First-principles data

PBEsol+SOC run on PuCo3 (R-3m) (remark: doubtful: the run may have ended in a false, metastable or unconverged electronic or spin state) finished: D(E) averaged from about 0.4 eV below to about 0.4 eV above EF = 2.527 states/eV per atom, maximum local spin moment = 0.081 μB, maximum magnitude of the site-projected orbital moment = 0.065 μB
DFT-r2SCAN run on Ti3GaVSe8 (R3m) finished: D(E) averaged from about 0.4 eV below to about 0.4 eV above EF = 0.256 states/eV per atom, spin polarisation in the vicinity of the Fermi level = -44.14 %, maximum local spin moment = 1.873 μB
vdW-DF-C09 run on RhPdIn2 (Pm-3m) finished: D(E) averaged from about 0.4 eV below to about 0.4 eV above EF = 0.514 states/eV per atom
DFT-PBEsol run on MnNi10 (C2/m), +2.4% uniaxial strain along [010] finished: D(E) averaged from about 0.4 eV below to about 0.4 eV above EF = 1.441 states/eV per atom, spin polarisation in the vicinity of the Fermi level = -40.47 %, maximum local spin moment = 3.055 μB, total energy per atom referenced to zero strain = 3.250 meV per atom, uniaxial normal stress (compression negative) = 4.223 GPa
DFT-PBEsol run on Ir2CoPdSi2 (P3m1) finished: D(E) averaged from about 0.4 eV below to about 0.4 eV above EF = 0.648 states/eV per atom, spin polarisation in the vicinity of the Fermi level = -25.05 %, maximum local spin moment = 1.081 μB
DFT-HSE06 run on Ni6In2Sn4BiSb (P1) finished: D(E) averaged from about 0.4 eV below to about 0.4 eV above EF = 0.338 states/eV per atom
r²SCAN+D3(BJ)-ATM run on Pd5Cu3 (C2/m) finished: D(E) averaged from about 0.4 eV below to about 0.4 eV above EF = 1.126 states/eV per atom, relative energy vs. the P4/mmm polymorph = 76.99 meV per atom
DFT-PBEsol run on YMnFeSi2 (F222) finished: D(E) averaged from about 0.4 eV below to about 0.4 eV above EF = 0.750 states/eV per atom, spin polarisation in the vicinity of the Fermi level = -36.08 %, maximum local spin moment = 1.833 μB
DFT (LDA) run on IrGa4Al (I4/mcm), -3.6% biaxial strain in the (001) plane (remark: doubtful: the result may owe much to the strain of another method's geometry) finished: D(E) averaged from about 0.4 eV below to about 0.4 eV above EF = 0.370 states/eV per atom
TM run on Sc5BiSiSe3S2 (Cm) finished: D(E) averaged from about 0.4 eV below to about 0.4 eV above EF = 0.352 states/eV per atom
DFT-r2SCAN run on Ni2AuCuSn4 (P-31m) finished: D(E) averaged from about 0.4 eV below to about 0.4 eV above EF = 0.415 states/eV per atom, energy difference ΔE with respect to the P-3m1 ordered configuration = 8.946 meV per atom
DFT (LDA) run on La2Mn4RhB4 (Fmmm) finished: D(E) averaged from about 0.4 eV below to about 0.4 eV above EF = 0.764 states/eV per atom, spin polarisation in the vicinity of the Fermi level = -14.35 %, maximum local spin moment = 1.726 μB
DFT (LDA) run on Ba3HfZr2P6 (C2/m) finished: D(E) averaged from about 0.4 eV below to about 0.4 eV above EF = 0.234 states/eV per atom
MS0 run on AuNiF6 (P3) finished: D(E) averaged from about 0.4 eV below to about 0.4 eV above EF = 0.305 states/eV per atom, spin polarisation in the vicinity of the Fermi level = -7.31 %, maximum local spin moment = 1.560 μB
MGGAC run on Sc2In3YSb6 (P3m1) finished: D(E) averaged from about 0.4 eV below to about 0.4 eV above EF = 0.336 states/eV per atom
DFT-HSE06 run on Pd6AlBi (Amm2) finished: D(E) averaged from about 0.4 eV below to about 0.4 eV above EF = 0.246 states/eV per atom